Compound & Space group & Functional & Remark & ΔH_f [eV atom⁻¹] \\
\hline
NiIrMoW & Pmmm, #47 & LDA & - & -0.2 \\
IrRu3GeSi3 & R3, #146 & r2SCAN+rVV10 & - & -0.5 \\
Al2Pd4TiHf & P-6m2, #187 & BLYP & doubtful: it includes the strain energy of another functional's geometry & -0.7 \\
Li2CsF3 & I4/mmm, #139 & mBEEF & - & -3.0 \\